We ran r²SCAN+D3(BJ)-ATM on cotunnite-type ZrO2 in Pnma, no. 62 and found that its electron effective mass m* is 1.12 m0.
We ran PET-OMat-S (machine-learned potential) on a 2D sheet of HfVSe2Te2 in Pm, no. 6 (1-layer-thick film) (remark: doubtful: it includes the strain energy of another functional's geometry) and found that its formation energy from the elements is -0.77 eV per atom.
When the (111) surface of Au3Cd in Pm-3m (4.9 Å film) is calculated with DFT-PBE, the work function φ is 4.62 eV.
We ran PET-OMat-S (machine-learned potential) on CdCo2Sb2P6O24 in R-3, no. 148 and found that its shear modulus (VRH average) is 43.57 GPa, its E_Hill is 108.5 GPa, its elastic stiffness coefficient c11 is 121.4 GPa, its elastic stiffness coefficient c12 is 17.60 GPa, its elastic stiffness coefficient c13 is 57.53 GPa and its elastic stiffness coefficient c33 is 157.2 GPa.
When C15 HfFe2 in Fd-3m, no. 227 is calculated with DFT-PBE, the electronic density of states near the Fermi level (within about 0.4 eV) is 0.748 states/eV per atom, the electron spin polarization in an energy window around E_F is -7.44 % and the maximum local spin moment is 1.978 μB.
When SnGeCSi9 in Cm, no. 8 is calculated with DFT-r2SCAN, the atomic volume is 19.5 Å3/atom.
When Ba4Mg2In2Si3Ge in Fmm2, no. 42 is calculated with revPBE+D3(BJ), the electronic density of states near the Fermi level (within about 0.4 eV) is 0.470 states/eV per atom.
We ran DFT-r2SCAN on a (0 1 0)-oriented surface of HfZrO4 in P2_1/m, no. 11 (7.1 Å thick film) and found that its E_vac − E_CBM is 2.04 eV.